DFT results

- unpassivated germanium (100) in the p(2×2) tilted-dimer structure, F atom (in F4W; bonded to W; F-W 1.93 Å; one of 2 alike) of the adsorbed product of the step WF5* → WF4* + F* (earlier: WF6 dissociates at its bond to F), 0.78 nm⁻² coverage: r2SCAN ΔSCF on r2SCAN+rVV10 geometries (remark: its lab check passed, but had no case like this; the product may have lower forms; less sure, as electrons probably drifted into a level that the hole pulls down) F 1s core-level binding energy (CLBE, from the surface's pre-adsorption vacuum level, aligned to one measured peak) 688.63 eV
- adsorbate-free Al (111) facet, F atom (bonded to Mo, and to Al of the surface; one of 3 alike) of intact adsorbed MoF6, 0.91 nm⁻² coverage: PBEsol ΔSCF on r2SCAN+rVV10 geometries (remark: its lab check passed, but had no case like this; at best metastable, as a reacted form is lower) F 1s binding energy (referenced to the Fermi level, calibrated to one measured line) 685.36 eV
- Si(100)-(2×1) with two F atoms per dimer, one at each end, surface F atom (bonded to Si, and to Ti of the adsorbate; 0.1 Å above the adsorbate-free surface's top heavy atom) beside intact adsorbed Ti(NMe2)4, 0.85 nm⁻² coverage: PBEsol ΔSCF on r2SCAN+rVV10 geometries (remark: its lab check passed, but had no case like this; partly dissociated, with a bond stretched by over 18%; at best metastable, as a reacted form is lower) F 1s core-level binding energy (CLBE, from the surface's pre-adsorption vacuum level, aligned to one measured peak) 690.71 eV
- TiN(111) with a complete NH monolayer at the would-be N positions, F atom (in F5W; bonded to W) of the adsorbed product of the step N-H* + WF6 → N-WF5* + HF, 1.08 nm⁻² coverage: RPBE ΔSCF on r2SCAN+rVV10 geometries (remark: its lab check passed, but had no case like this; an idealized termination; the product may have lower forms; a charge-transfer final state, so the main line may lie higher) F 1s binding energy (referenced to the Fermi level, calibrated to one measured line) 683.66 eV
- bare (010) face of beta-Ga2O3, F atom (bonded to Ga of the surface) of reacted hexafluorobutadiene (split into F (on Ga) and C4F5 (on Ga and O)), 0.73 nm⁻² coverage: PBEsol ΔSCF on r2SCAN+rVV10 geometries (remark: its lab check passed, but had no case like this; the surface is metastable, as it has a lower form; other products may be lower) F 1s core-level binding energy (CLBE, from the surface's pre-adsorption vacuum level, aligned to one measured peak) 689.88 eV
- Si0.5Ge0.5(100) slab with one Si-bound OH and one Ge-bound H per dimer, alternating between the two sides of the row, F atom (bonded to Si of the surface; one of 2 alike) of reacted F2 (split into 2 × F (on Si)), 0.82 nm⁻² coverage: r2SCAN ΔSCF on r2SCAN+rVV10 geometries (remark: one random arrangement of the alloy; other products may be lower) F 1s core-level binding energy (CLBE, from the surface's pre-adsorption vacuum level, aligned to one measured peak) 690.66 eV
- SiO2 on Si0.75Ge0.25(110) pseudomorphic to Si, added F atom (bonded to 1 Si at 1.59 Å; 2.1 Å into the amorphous SiO2 from the interface) at a Si dangling bond (backed by two O and one Si) with added F (charge 0; 1.7 Å into the amorphous SiO2 from the interface) in a stack: PBEsol ΔSCF on HSE06 geometries (remark: atoms' shifts narrowly missed their lab check; one small model of the interface) fluorine 1s core-electron binding energy (ref. Si0.75Ge0.25 VBM, single-line experimental calibration) 686.13 eV
- bare AlN(10-10), F atom (bonded to C; F-C 1.36 Å; one of 3 alike) of intact adsorbed hexafluorobutadiene, coverage 1.08 per nm²: r2SCAN ΔSCF on r2SCAN+rVV10 geometries (remark: its lab check passed, but had no case like this; at best metastable, as a reacted form is lower) F 1s core-level binding energy (CLBE, from the surface's pre-adsorption vacuum level, aligned to one measured peak) 691.58 eV
- amorphous Al2O3 film on amorphous InGaZnO4, added F atom (bonded to 2 Al at 1.83 to 1.98 Å with an angle of 134°; 0.1 Å into the amorphous Al2O3 from the interface) at an O vacancy with added 2 F (charge 0; 0.5 Å into the amorphous Al2O3 from the interface) in a stack: HSE06 ΔSCF (remark: atoms' shifts narrowly missed their lab check; one small model of the interface; includes a wider rearrangement of the stack; atoms move off their sites) core-level F 1s binding energy (on a scale that puts the mean O 1s line of the amorphous Al2O3 at 531 eV, calibrated to one measured line of each element) 685.86 eV
- adsorbate-free Rh (111) facet, F atom (in F5W; bonded to W, and to Rh of the surface; one of 2 alike) of the adsorbed product of the step WF6 → WF5* + F*, 1.01 nm⁻² coverage: RPBE ΔSCF on r2SCAN+rVV10 geometries (remark: its lab check passed, but had no case like this; the product may have lower forms) F 1s binding energy (referenced to the Fermi level, calibrated to one measured line) 684.00 eV
- adsorbate-free Mo (110) facet, F atom (bonded to Ti) of intact adsorbed TiF4, 0.89 nm⁻² coverage: PBEsol ΔSCF on r2SCAN+rVV10 geometries (remark: its lab check passed, but had no case like this) F 1s binding energy (referenced to the Fermi level, calibrated to one measured line) 684.09 eV
- fluorinated (001) surface of monoclinic HfO2 with a bridging F coverage of 7.6 nm⁻², F atom (bonded to Mo; F-Mo 1.83 Å) of intact adsorbed MoF6, 0.95 nm⁻² coverage: r2SCAN ΔSCF on r2SCAN+rVV10 geometries (remark: its lab check passed, but had no case like this; one of several forms of this termination; the surface is metastable, as it has a lower form; partly dissociated, with a bond stretched by over 18%; at best metastable, as a reacted form is lower; less sure, as electrons probably drifted into a level that the hole pulls down) F 1s core-level binding energy (CLBE, from the surface's pre-adsorption vacuum level, aligned to one measured peak) 691.04 eV
- fluorinated wurtzite ZnO(0001), with 5.6 bridging F per nm², surface F atom (bonded to Si of the adsorbate; 0.7 Å above the adsorbate-free surface's top heavy atom) beside reacted SiMe3Cl (split into C3H9FSi (with F from the slab, with no bond to the surface) and Cl (on Zn)), 0.92 nm⁻² coverage: r2SCAN ΔSCF on r2SCAN+rVV10 geometries (remark: its lab check passed, but had no case like this; the slab has an unscreened polarization field; the slab's own field lowers the top's lines by roughly 0.2 eV against the substrate's; other products may be lower) F 1s core-level binding energy (CLBE, from the surface's pre-adsorption vacuum level, aligned to one measured peak) 692.05 eV
- HfO2 on Ge(001), added F atom (bonded to 1 Ge at 1.82 Å and 1 Hf at 2.43 Å with an angle of 156°; 0.7 Å into the amorphous HfO2 from the interface) at a Ge dangling bond (backed by three Ge) with added F (charge 0; at the interface) in a stack: HSE06 ΔSCF (remark: atoms' shifts narrowly missed their lab check; one small model of the interface) F 1s BE (vs. Ge VBM, calibrated to one measured peak) 684.68 eV
- HfO2/SiO2 gate stack on Si0.5Ge0.5(001) biaxially strained to Si, added F atom (bonded to 1 Si at 1.60 Å; 0.9 Å into the amorphous SiO2 from the Si0.5Ge0.5/SiO2 interface at the channel's lower face) at a Si dangling bond (backed by one Ge, one O and one Si) with added F (charge 0; 0.2 Å into the amorphous SiO2 from the Si0.5Ge0.5/SiO2 interface at the channel's lower face) in a stack: HSE06 ΔSCF (remark: atoms' shifts narrowly missed their lab check; one small model of the interface; the alloy is an ordered stand-in) fluorine 1s core-electron binding energy (ref. Si0.5Ge0.5 VBM, single-line experimental calibration) 685.85 eV
- bare TiO2 anatase (101) surface, F atom (bonded to Ti of the surface; F-surface Ti 1.75 Å) of reacted XeF2 (split into Xe (with no bond to the surface) and 2 × F (on Ti)), 0.86 nm⁻² coverage: r2SCAN ΔSCF on r2SCAN+rVV10 geometries (remark: its lab check passed, but had no case like this; other products may be lower) F 1s core-level binding energy (CLBE, from the surface's pre-adsorption vacuum level, aligned to one measured peak) 689.72 eV